DFT results

According to r²SCAN, a metal with a share of the trapped electrons at interstitial H (charge -1; with two electrons trapped on metals) in amorphous phase of In-Ga-Zn-O with 2:3:1 cation stoichiometry (remark: such values missed their lab check, which had only other elements; a learned potential made the glass; some sites may ionize in a larger cell; some sites aren't minima in HSE06; some sites include a lasting rearrangement of the glass; most sites are probably less stable than at charge +1) has a size of the quadrupole coupling C_Q of ¹¹⁵In (mean over the 4 sites where it's bonded to 5 O) of 246 MHz.

According to HSE06 on r2SCAN geometries, a metal with a share of the trapped electrons at interstitial H (charge -1; with two electrons trapped on metals) in amorphous In-Ga-Zn oxide (In:Ga:Zn = 1:1:4) (remark: such values missed their lab check, which had only other elements; a learned potential made the glass; some sites may ionize in a larger cell; some sites aren't minima in HSE06; some sites include a lasting rearrangement of the glass; most sites are probably less stable than at charge +1) has a size of the quadrupole coupling C_Q of ¹¹⁵In (mean over 26 sites where that is In) of 318 MHz, a size of the quadrupole coupling C_Q of ¹¹⁵In (lowest of 26 sites where that is In) of 174 MHz, a size of the quadrupole coupling C_Q of ¹¹⁵In (highest of 26 sites where that is In) of 525 MHz, a scatter (1σ) of the size of the quadrupole coupling C_Q of ¹¹⁵In (over 26 sites where that is In) of 100 MHz, a size of the quadrupole coupling C_Q of ¹¹⁵In (mean over the 12 sites where it's bonded to 3 O) of 326 MHz and a size of the quadrupole coupling C_Q of ¹¹⁵In (mean over the 10 sites where it's bonded to 4 O) of 296 MHz.

At the r²SCAN level, the metal atom (of those within 4 Å) whose 1s level changes most at interstitial H (charge +1) in amorphous In-Ga-Zn oxide (In:Ga:Zn = 3:1:1) (remark: such values missed their lab check, which had only other elements; a learned potential made the glass; some sites aren't minima in HSE06; some sites include a lasting rearrangement of the glass) shows a size of the quadrupole coupling C_Q of ¹¹⁵In (mean over 22 sites where that is In) of 226 MHz, a size of the quadrupole coupling C_Q of ¹¹⁵In (lowest of 22 sites where that is In) of 146 MHz, a size of the quadrupole coupling C_Q of ¹¹⁵In (highest of 22 sites where that is In) of 383 MHz, a scatter (1σ) of the size of the quadrupole coupling C_Q of ¹¹⁵In (over 22 sites where that is In) of 64 MHz, a size of the quadrupole coupling C_Q of ¹¹⁵In (mean over the 8 sites where it's bonded to 5 O) of 244 MHz and a size of the quadrupole coupling C_Q of ¹¹⁵In (mean over the 13 sites where it's bonded to 6 O) of 209 MHz.

At the LAK on r2SCAN geometries level, a metal with a share of the trapped electrons at an O vacancy (charge 0) in amorphous InZnO_x (In/Zn = 1/2) (remark: such values missed their lab check, which had only other elements; a learned potential made the glass; some sites may ionize in a larger cell; some sites aren't minima in HSE06; some sites include a lasting rearrangement of the glass) shows a size of the quadrupole coupling C_Q of ¹¹⁵In (mean over 21 sites where that is In) of 242 MHz, a size of the quadrupole coupling C_Q of ¹¹⁵In (lowest of 21 sites where that is In) of 61 MHz, a size of the quadrupole coupling C_Q of ¹¹⁵In (highest of 21 sites where that is In) of 469 MHz, a scatter (1σ) of the size of the quadrupole coupling C_Q of ¹¹⁵In (over 21 sites where that is In) of 103 MHz, a size of the quadrupole coupling C_Q of ¹¹⁵In (mean over the 6 sites where it's bonded to 3 O) of 309 MHz and a size of the quadrupole coupling C_Q of ¹¹⁵In (mean over the 10 sites where it's bonded to 4 O) of 246 MHz.

According to HSE06 on r2SCAN geometries, a metal with a share of the trapped electrons at interstitial H (charge -1; with two electrons trapped on metals) in amorphous phase of In-Ga-Zn-O with 10:1:1 cation stoichiometry (remark: such values missed their lab check, which had only other elements; a learned potential made the glass; most sites may ionize in a larger cell; some sites aren't minima in HSE06; most sites include a lasting rearrangement of the glass; most sites are probably less stable than at charge +1) has a size of the quadrupole coupling C_Q of ¹¹⁵In (mean over the 7 sites where it's bonded to 5 O) of 207 MHz.

At the r²SCAN level, the nearest metal to an H on metal at interstitial H (charge -1) in amorphous phase of In-Ga-Zn-O with 2:1:1 cation stoichiometry (remark: such values missed their lab check, which had only other elements; a learned potential made the glass; some sites aren't minima in HSE06; some sites include a lasting rearrangement of the glass; most sites probably have a lower form) shows a size of the quadrupole coupling C_Q of ¹¹⁵In (mean over 14 sites where that is In) of 239 MHz, a size of the quadrupole coupling C_Q of ¹¹⁵In (lowest of 14 sites where that is In) of 122 MHz, a size of the quadrupole coupling C_Q of ¹¹⁵In (highest of 14 sites where that is In) of 398 MHz, a scatter (1σ) of the size of the quadrupole coupling C_Q of ¹¹⁵In (over 14 sites where that is In) of 82 MHz and a size of the quadrupole coupling C_Q of ¹¹⁵In (mean over the 10 sites where it's bonded to 5 O and 1 H) of 238 MHz.